[PET-OMAD-S (machine-learned potential)] Ru4Rh5 [I4/mmm], (110) surface, 11.3 Å film: surface energy = 3.3 J/m²
[MACE-MPA-0 (machine-learned potential)] Si4 Ta3 Zr2(010) slab [P21/c], 3.4 Å thick: surface energy = 2.4 J/m²
[PET-MAD-S 1.6 (machine-learned potential)] Ge3SSeTe [Cm], (010) surface, 4.0 Å film: surface energy = 0.2 J/m²
[r2SCAN+SOC] Ga1 Hf1 Ti1 Zn1(100) slab [I-4m2], 8.2 Å thick: surface energy = 1.8 J/m²
[GGA-PBEsol] Rh3 Sn1(111) slab [Pm-3m], 6.8 Å thick: surface energy = 1.6 J/m²
[vdW-DF3-opt2] Cu1 Pt5(110) slab [P4/mmm], 5.8 Å thick (remark: doubtful: it includes the strain energy of another functional's geometry): surface energy = 2.2 J/m²
[HISS] Fe1 Pt2 Ta1(100) slab [I4/mmm], 7.7 Å thick (remark: doubtful: it includes the strain energy of another functional's geometry): surface energy = 2.7 J/m²
[HISS] gamma-TeO2 [P212121], (100) surface, 10.7 Å film (remark: doubtful: it includes the strain energy of another functional's geometry): surface energy = 0.6 J/m²
[DFT-LDA] BaMg2Au [Cmcm], (001) surface, 16.8 Å film (remark: doubtful: it includes the strain energy of another functional's geometry): surface energy = 0.7 J/m²
[PET-OMat-S (machine-learned potential)] Al1 Fe2 Pd8(100) slab [C2/m], 13.2 Å thick: surface energy = 1.7 J/m²
[r2SCAN+D3(BJ)-ATM] B6 Sc1 V2(10-10) slab [P6/mmm], 4.5 Å thick: surface energy = 4.5 J/m²
[GGA-PBEsol] SrInN [P4/nmm], (100) surface, 5.8 Å film: surface energy = 1.0 J/m²